Computed values

According to r2SCAN ΔSCF on r2SCAN+rVV10 geometries, a Hf atom (bonded to 4 N, and to 2 O of the surface) of intact adsorbed Hf(NMe2)4 on HfO<sub>2</sub>(001) (monoclinic, hydroxylated, bridging OH at 7.6 nm⁻²) (θ = 0.95 nm⁻²) (remark: its lab check passed, but had no case like this; at best metastable, as a reacted form is lower; less sure for a transition metal in a compound) has a core-level Hf 4f7/2 binding-energy shift (relative to the substrate's own line) of -0.56 eV, an initial-state part of the Hf 4f7/2 shift (relative to the substrate's own line) of -0.54 eV and a final-state (screening) part of the Hf 4f7/2 shift (relative to the substrate's own line) of -0.02 eV.